DFT results

We ran r²SCAN on HSE06 geometries on the Co_Ga defect in hexagonal gallium(III) nitride (charge 0, spin 2, about Cs symmetry, nucleus: N with 3 Ga at 1.94 to 1.95 Å and 1 Co at 1.96 Å, 1.96 Å from the atom with the most spin, mean of 3 alike) (remark: in a test radical the isotropic part was over 25% off the all-electron value) and found that its a_iso(¹⁴N) is 8.47 MHz and its dipolar hyperfine coupling T of ¹⁴N (A∥ = A_iso + 2T) is 1.58 MHz. We ran PBEsol on HSE06 geometries on interstitial Si in beta-Si3N4 (P63/m) (charge +3, spin 1/2, about Cs symmetry, nucleus: N with 4 Si at 1.81 to 1.90 Å, 4.07 Å from the atom with the most spin) and found that its a_iso(¹⁴N) is 1.28 MHz, its dipolar hyperfine coupling T of ¹⁴N (A∥ = A_iso + 2T) is 0.24 MHz, its ¹⁴N nuclear quadrupole coupling constant is -0.66 MHz and its N↑ − N↓ in the atom's Voronoi cell is 0.004 electrons. We ran HSE on the (N_i–H_i) defect complex in 2H-aluminum nitride (charge -1, spin 1/2, about Cs symmetry, nucleus: N with 4 Al at 1.82 to 2.00 Å, 2.34 Å from the atom with the most spin) (remark: this charge is never the stable one) and found that its a_iso(¹⁴N) is 28.0 MHz, its dipolar hyperfine coupling T of ¹⁴N (A∥ = A_iso + 2T) is 5.92 MHz, its ¹⁴N nuclear quadrupole coupling constant is 0.64 MHz, its asymmetry of the EFG tensor is 0.43, its N↑ − N↓ in the atom's Voronoi cell is 0.114 electrons and its integrated s spin density inside the atomic PAW sphere is 0.011 electrons. We ran DD-PBE0 on HSE06 geometries on the V_B defect in h-boron nitride (at the measured lattice, charge -2, spin 1/2, about Cs symmetry, nucleus: N with 2 B at 1.39 to 1.40 Å, with the most spin, mean of 2 alike) and found that its a_iso(¹⁴N) is 101 MHz, its dipolar hyperfine coupling T of ¹⁴N (A∥ = A_iso + 2T) is 22.1 MHz and its N↑ − N↓ in the atom's Voronoi cell is 0.447 electrons. When the Cu_Si defect in disilicon dinitride oxide (Cmc2_1) (charge -2, spin 1/2, about C1 symmetry, nucleus: N with 2 Si at 1.64 Å and 1 Cu at 2.02 Å, 2.02 Å from the atom with the most spin) is calculated with r²SCAN on HSE06 geometries (remark: in a test radical the isotropic part was over 25% off the all-electron value), the a_iso(¹⁴N) is 6.55 MHz and the dipolar hyperfine coupling T of ¹⁴N (A∥ = A_iso + 2T) is 1.85 MHz.